DFT results

Crystal; Space group; System; Theory; Result
L12 TaCo3; Pm-3m; +3% uniaxial strain along [111], other dimensions held; LAK; "density of states within about 0.2 eV of the Fermi energy 0.622 states/eV per atom; average Fermi velocity 2.956 10⁵ m/s"
cubic Ag3 Pt1; Pm3̄m; +2.4% shear strain between [001] and [110]; optB86b-vdW; "density of states within about 0.2 eV of the Fermi energy 0.276 states/eV per atom; average Fermi velocity 8.708 10⁵ m/s; energy relative to the unstrained structure 1.560 meV/atom; shear stress τ 1.376 GPa"